compound  symmetry  method  E$_{form}$ [eV per atom]
GaPbS  R-3m  r2SCAN+rVV10  -0.39